compound  symmetry  method  integrated IR intensity (strongest peak) [km/mol]  total IR intensity [km/mol]  highest polar longitudinal optical phonon frequency [cm⁻¹]
plutonium trichloride  P6₃/m  r2SCAN and HSE06  378  704  231